Within WC, ordered Mg0.5Zn0.5O in P3m1, trigonal (+3% biaxial strain parallel to (0001)) (remark: doubtful: it relaxed to a cell whose proportions differ from the given one's by over 8%) is found to have an average volume per atom of 11 Å3/atom.
SrSi2 in P6/mmm, hexagonal was studied in WC, where its average Fermi velocity equals 6.218 10⁵ m/s.
Within DFT (PBE), Al (pressurized to 3 GPa) is found to have a density of states within about 0.2 eV of the Fermi energy of 0.377 states/eV per atom and an average Fermi velocity of 14.85 10⁵ m/s.
Within SevenNet-l3i5 (machine-learned potential), MnMgSe2 in P-4m2, tetragonal (pressurized to 1.5 GPa) is found to have a highest Gamma-point phonon wavenumber of the calculated cell of 263.3 cm-1.
Within DFT (PBEsol), L12 MnNi3 in Pm-3m (remark: doubtful) is found to have an average Fermi velocity of 2.207 10⁵ m/s.
Sn3SiGe2 in Imm2 (+1% biaxial strain in the (001) plane) was studied in DFT (r2SCAN) (remark: doubtful), where its density of states within about 0.2 eV of the Fermi energy equals 0.055 states/eV per atom.
TiSiC2 in P3m1, trigonal (-1% biaxial strain parallel to (0001)) was studied in DFT-LDA (remark: without LO-TO splitting), where its maximum zone-center phonon frequency (no LO-TO splitting) equals 740 cm-1.
InGaS2 in R3m was studied in DFT-LDA (remark: without LO-TO splitting), where its maximum zone-center phonon frequency (no LO-TO splitting) equals 335 cm-1.
Within TPSS, RbSb2 in C2/m (remark: doubtful: it includes the strain energy of another functional's geometry) is found to have a ΔHf of -0.3 eV atom⁻¹.
Within DFT (PBE), SnNbS2Se2 in P2/m, monoclinic (-2.4% biaxial strain parallel to (100)) is found to have a density of states within about 0.2 eV of the Fermi energy of 0.442 states/eV per atom.
Within SevenNet-l3i5 (machine-learned potential), Sn2GeSiO6 in R3, rhombohedral is found to have a lowest optical phonon frequency at Γ (imaginary shown as negative) of 104.3 cm-1.
AlGa2InO6 in Cm, monoclinic was studied in DFT-LDA, where its electron band mass equals 0.25 m_0.
moissanite-6H (SiC) (relaxed from P63mc) was studied in rev-vdW-DF2, where its ΔHf equals -0.3 eV atom⁻¹. When SiC (P63mc) is measured, the formation enthalpy is -65.2 kJ/mol (6H, 298 K).
Within DFT (PBEsol), NaBa4Bi3O in I4/mcm (+1% uniaxial strain along [001]) is found to have an energy relative to the unstrained structure of 0.394 meV/atom and a uniaxial stress σ (positive in tension) of 0.383 GPa.
An isolated sheet of ZrSe3 was studied in DFT (r2SCAN), where its theoretical electronic band gap equals 0.5 eV.
Al3NiPt in P3m1, trigonal (uniaxial [1-100] strain of +1.6%) was studied in DFT (PBE), where its theoretical electronic band gap equals 0.0 eV.
HfMoS3Te in P3m1 (+2% biaxial strain in the (0001) plane, other dimensions held) was studied in optB88-vdW, where its density of states within about 0.2 eV of the Fermi energy equals 0.251 states/eV per atom.
Within DFT-LDA, Lu3GaO6 in R3, rhombohedral (remark: doubtful) is found to have a harmonic mean of the directional hole effective masses of 1.134 m_0.
zinc-blende BP in F-43m, cubic was studied in hybrid DFT (HSE06), where its theoretical electronic band gap equals 2.0 eV. When it is measured, the band gap is 2.1 eV (zincblende, 300 K).
AuNi4Co2Fe in Pmm2, orthorhombic was studied in DFT (PBEsol), where its length of lattice vector a equals 3.579 Å, its lattice constant b equals 3.600 Å, its c-axis lattice parameter equals 7.028 Å, its mass per unit volume equals 11.10 g/cm³, its mean nearest-neighbour (NN) spacing equals 2.465 Å and its min. Ni–1NN distance equals 2.432 Å.
NbTiCrN3 in P3m1, trigonal (-3% biaxial strain parallel to (0001)) was studied in DFT (PBE) (remark: doubtful), where its total magnetic moment per atom equals 0.4 μ_B/atom.
NbTiSr2O6 in I4/m, tetragonal (uniaxial [100] strain of -1%) was studied in DFT (r2SCAN), where its average volume per atom equals 12 Å3/atom.
Within Tersoff (force field), Ge3Si in P-4m2 (-1% uniaxial strain along [001]) is found to have an energy relative to the unstrained structure of 0.766 meV/atom and a uniaxial stress σ (positive in tension) of -1.115 GPa.
Within DFT (r2SCAN), Ru2LaP2 in I4/mmm, tetragonal (+2.4% (110) biaxial strain, out-of-plane dimension fixed) is found to have a mean nearest-neighbour (NN) spacing of 2.527 Å, a min. Ru–1NN distance of 2.334 Å and a largest Ru–ligand distance in the first coordination shell of 2.334 Å.
Within revPBE, CuIn in R-3m (remark: doubtful) is found to have an average Fermi velocity of 10.55 10⁵ m/s.
NiIrSi4 in R-3m, rhombohedral was studied in PET-OMat-S (machine-learned potential), where its C44 equals 37.32 GPa, its isotropic Poisson ratio (VRH) equals 0.401, its speed of sound (longitudinal, polycrystalline) equals 5.394 km/s, its transverse wave speed cT in a polycrystalline solid equals 2.189 km/s and its Debye characteristic temperature from elastic data equals 302.5 K.
Within WC, NiPtGe2 in Pmn2_1, orthorhombic is found to have an average volume per atom of 15 Å3/atom.
Ni6SbS2 in I4mm, tetragonal was studied in MACE-MPA-0 (machine-learned potential) (remark: without LO-TO splitting), where its maximum zone-center phonon frequency (no LO-TO splitting) equals 389 cm-1.
Be2KBO3F2 in R32, rhombohedral was studied in DFT (PBEsol) (remark: doubtful), where its harmonic mean of the directional hole effective masses equals 2.560 m_0.
hexagonal close-packed Y was studied in DFT (PBE), where its product of resistivity and electron mean free path in the ab plane equals 15.12 10⁻¹⁶ Ω m² and its ρλ product along [001] equals 6.382 10⁻¹⁶ Ω m².
Within DFT (PBE), cubic perovskite ZrSrO3 (remark: doubtful) is found to have a harmonic mean of the directional hole effective masses of 1.297 m_0.
Within GFN1-xTB (tight binding), BiGa3N4 in Pm is found to have a Voigt–Reuss–Hill shear modulus of 27.87 GPa, a Young's modulus (Voigt–Reuss–Hill average) of 75.99 GPa, an isotropic Poisson ratio (VRH) of 0.363, a speed of sound (longitudinal, polycrystalline) of 4.358 km/s, a transverse wave speed cT in a polycrystalline solid of 2.019 km/s and a Debye characteristic temperature from elastic data of 278.3 K.